Formula & System & Method & Remark & log10 uptake-rate ratio, W(110) over Si₃N₄, at 150 °C (lower bound) & Upper limit of log10(R_W(110)/R_Si₃N₄) for uptake at 150 °C \\
\hline
W(110) (bare) against a-Si₃N₄ terminated by NH₂ at 4.3 per nm² and NH at 4.3 per nm² & initial uptake of HfCl4 after the inhibitor HCOOH (100 Pa; a layer with a one-molecule gap in each cell wherever it stays), precursor pressure of 10 Pa & transition-state theory on rev-vdW-DF2//r2SCAN+rVV10 (no better than guessing on published processes) & this method missed its lab check on sticking probabilities; first steps on ideal surfaces, not a film's selectivity; one patch of a glass that a learned potential made; the limits are for a further step that takes 1 s or no time; the slab has a lower form; this approach missed its lab check on selectivity; uptake on Si3N4 is rough; uptake on W(110) is rough & -12.2 & 7.2 \\